When a neutral arsenic-on-indium antisite in InAs (indium arsenide) in #156 (36-atom cell) is calculated with hybrid DFT (HSE06), the total magnetization of the cell is 0.000 Bohr magnetons and the largest on-site spin moment is 0.000 Bohr magnetons.
When a neutral vacant indium site in ordered Al$_{0.75}$In$_{0.25}$N in #215 (32-atom cell) is calculated with DFT (PBE), the total magnetization of the cell is 3 Bohr magnetons and the largest on-site spin moment is 0.470 Bohr magnetons.
We ran RPBE on substitutional lead on the indium site in ordered CuIn$_{0.5}$Al$_{0.5}$O$_2$ in #166 (1 in 4) (remark: doubtful) and found that its total magnetization of the cell is 0.116 Bohr magnetons and its largest on-site spin moment is 0.021 Bohr magnetons.
When a neutral vacant gallium site in luzonite-type Ga$_{0.75}$In$_{0.25}$P (32-atom cell) is calculated with DFT (PBEsol) (remark: doubtful: the moment doesn't fit the electron count, so bands are partly filled on this k-mesh), the total magnetization of the cell is 0.774 Bohr magnetons and the largest on-site spin moment is 0.071 Bohr magnetons.
We ran optB88-vdW on substitutional indium on the molybdenum site (next to 2 Se and 4 Te) in MoSeTe in #51 (1 in 8) (remark: doubtful) and found that its total magnetization of the cell is 0.164 Bohr magnetons and its largest on-site spin moment is 0.042 Bohr magnetons.
We ran DFT (LDA) on a neutral vacant zinc site in ordered Mg$_{0.5}$Zn$_{0.5}$O in #166 (28-atom cell) (remark: doubtful) and found that its total magnetization of the cell is 0.402 Bohr magnetons and its largest on-site spin moment is 0.026 Bohr magnetons.
We ran DFT (PBEsol) on a neutral vacant gallium site in GaSb (gallium antimonide) (32-atom cell) (remark: doubtful) and found that its total magnetization of the cell is 0.000 Bohr magnetons and its largest on-site spin moment is 0.000 Bohr magnetons.
When substitutional barium on the potassium site (10-fold site) in K$_3$ZnH$_5$ (potassium zinc hydride) in #140 (1 in 12) is calculated with BLYP+D3 (remark: doubtful), the total magnetization of the cell is 0.218 Bohr magnetons and the largest on-site spin moment is 0.050 Bohr magnetons.
We ran DFT (PBE) on a neutral vacant bismuth site (site 3 of 4) in Cs-Bi compound CsBi in #14 (32-atom cell) (remark: doubtful) and found that its total magnetization of the cell is 0.333 Bohr magnetons and its largest on-site spin moment is 0.039 Bohr magnetons.
We ran DFT (PBEsol) on substitutional magnesium on the aluminum site in ScAlO$_3$ (scandium aluminum oxide) in #155 (25% Mg) (remark: doubtful) and found that its total magnetization of the cell is 1 Bohr magnetons.
We ran DFT (PBEsol) on substitutional fluorine on the oxygen site in ilmenite-type LiAsO$_3$ (1 in 24) and found that its total magnetization of the cell is 1 Bohr magnetons and its largest on-site spin moment is 0.264 Bohr magnetons.
We ran RPBE on substitutional antimony on the zinc site (site 1 of 3) in Mg$_3$Zn$_3$S$_5$Se in #156 (1 in 12) (remark: doubtful) and found that its total magnetization of the cell is 0.997 Bohr magnetons.
When P substituting for S (site 2 of 3) in a sheet of Mo2S3Se (8.33% P) is calculated with DFT (r2SCAN), the total magnetization of the cell is 1 Bohr magnetons and the largest on-site spin moment is 0.158 Bohr magnetons.
When substitutional nitrogen on the carbon site (site 2 of 6) in ZrSiC$_2$ in #156 (1 in 24) is calculated with BLYP (remark: doubtful: the moment doesn't fit the electron count, so bands are partly filled on this k-mesh), the total magnetization of the cell is 0.545 Bohr magnetons and the largest on-site spin moment is 0.037 Bohr magnetons.
We ran DFT (PBEsol) on a neutral H interstitial in K6Si2O7 in P21/c (30-atom cell) and found that its total magnetization of the cell is 0.944 Bohr magnetons and its largest on-site spin moment is 0.052 Bohr magnetons.
We ran rev-vdW-DF2 on substitutional antimony on the sulfur site (site 1 of 4) in ordered W$_{0.25}$Mo$_{0.75}$S$_2$ in #25 (1 in 16) (remark: doubtful: the moment doesn't fit the electron count, so bands are partly filled on this k-mesh) and found that its total magnetization of the cell is 0.866 Bohr magnetons and its largest on-site spin moment is 0.112 Bohr magnetons.
When a neutral vacant oxygen site (next to 2 Ti and 1 V) in TiVO$_4$ (titanium vanadium oxide) in #65 (24-atom cell) is calculated with DFT (LDA), the total magnetization of the cell is 5.981 Bohr magnetons and the largest on-site spin moment is 1.339 Bohr magnetons.
We ran PBE+D3(BJ) on substitutional zinc on the gold site in P-AuBr (under -1.6% of biaxial strain in the (001) plane, 1 in 16) (remark: doubtful: the moment doesn't fit the electron count, so bands are partly filled on this k-mesh) and found that its total magnetization of the cell is 0.548 Bohr magnetons and its largest on-site spin moment is 0.098 Bohr magnetons.
We ran DFT (PBEsol) on a neutral vacant lithium site in Li$_2$VO$_2$ (lithium vanadium oxide) in #12 (30-atom cell) (remark: doubtful: the cells may differ in a second way, such as a distortion that only some of them made, so their differences needn't come from the stated change) and found that its total magnetization of the cell is 0.125 Bohr magnetons and its largest on-site spin moment is 2.010 Bohr magnetons.
We ran PBEsol+D3(BJ) on substitutional indium on the germanium site in GeSi$_2$N$_4$ in #11 (1 in 4) (remark: doubtful: the moment doesn't fit the electron count, so bands are partly filled on this k-mesh) and found that its total magnetization of the cell is 0.683 Bohr magnetons and its largest on-site spin moment is 0.072 Bohr magnetons.
We ran DFT (PBEsol) on substitutional phosphorus on the sulfur site (site 1 of 6) in Cd$_5$HgS$_6$ (cadmium mercury sulfide) in #156 (1 in 18) (remark: doubtful) and found that its total magnetization of the cell is 0.152 Bohr magnetons and its largest on-site spin moment is 0.034 Bohr magnetons.
We ran DFT (PBE) on In substituting for Hf in MgHfN2 in I-42d (1 in 8) and found that its total magnetization of the cell is 0.934 Bohr magnetons and its largest on-site spin moment is 0.117 Bohr magnetons.
We ran DFT (PBEsol) on a neutral vacant gallium site in spinel CdGa$_2$O$_4$ (28-atom cell) and found that its total magnetization of the cell is 3 Bohr magnetons and its largest on-site spin moment is 0.421 Bohr magnetons.
We ran DFT (PBEsol) on substitutional silver on the zinc site (site 3 of 3) in ordered Mg$_{0.375}$Zn$_{0.625}$Te in #25 (1 in 10) (remark: doubtful) and found that its total magnetization of the cell is 0.321 Bohr magnetons and its largest on-site spin moment is 0.037 Bohr magnetons.
When N substituting for O (site 6 of 6) in K3TaNb2O9 in Cm (11.1% N) is calculated with DFT (PBEsol), the total magnetization of the cell is 1 Bohr magnetons and the largest on-site spin moment is 0.497 Bohr magnetons.
When substitutional tantalum on the tungsten site in K$_2$WO$_4$ (potassium tungsten oxide) in #2 (1 in 4) is calculated with DFT (r2SCAN), the total magnetization of the cell is 1 Bohr magnetons and the largest on-site spin moment is 0.551 Bohr magnetons.
We ran DFT (LDA) on a neutral Se vacancy (next to 3 Cr) in WCrSe4 in P-6m2 (24-atom cell) (remark: doubtful) and found that its total magnetization of the cell is 4.069 Bohr magnetons and its largest on-site spin moment is 1.553 Bohr magnetons.
When substitutional nitrogen on the oxygen site (site 2 of 5) in TaVO$_5$ (tantalum vanadium oxide) in #11 (10% N) is calculated with DFT (PBEsol) (remark: doubtful: the moment doesn't fit the electron count, so bands are partly filled on this k-mesh), the total magnetization of the cell is 0.673 Bohr magnetons and the largest on-site spin moment is 0.304 Bohr magnetons.
We ran PBE+D3(BJ) on substitutional cadmium on the gallium site in ordered In$_{0.5}$Ga$_{0.5}$Se in #187 (1 in 8) (remark: doubtful: the moment doesn't fit the electron count, so bands are partly filled on this k-mesh) and found that its total magnetization of the cell is 0.555 Bohr magnetons and its largest on-site spin moment is 0.025 Bohr magnetons.
We ran PBE+D3(BJ) on substitutional boron on the silicon site in SiSe$_2$ in #72 (8.33% B) (remark: doubtful: the moment doesn't fit the electron count, so bands are partly filled on this k-mesh) and found that its total magnetization of the cell is 0.878 Bohr magnetons and its largest on-site spin moment is 0.072 Bohr magnetons.
We ran DFT (PBEsol) on substitutional magnesium on the lithium site (site 1 of 2) in β-Li$_3$PO$_4$ (1 in 12) and found that its total magnetization of the cell is 0.969 Bohr magnetons and its largest on-site spin moment is 0.097 Bohr magnetons.
When substitutional chlorine on the tellurium site (site 2 of 6) in a sheet of BiSb$_3$Te$_6$ (1 in 12) is calculated with DFT (r2SCAN) (remark: doubtful), the total magnetization of the cell is 0.179 Bohr magnetons and the largest on-site spin moment is 0.015 Bohr magnetons.